{"compound": "amorphous gallium-zinc oxide (1:5 Ga:Zn)", "system": "Zn atom (bonded to 4 O at 1.90 to 2.08 Å), pristine, quenched model 4", "method": "r²SCAN", "remark": "such values missed their lab check; a learned potential made the glass", "quadrupole coupling C_Q of ⁶⁷Zn [MHz]": 23.7, "field-gradient asymmetry η": 0.48}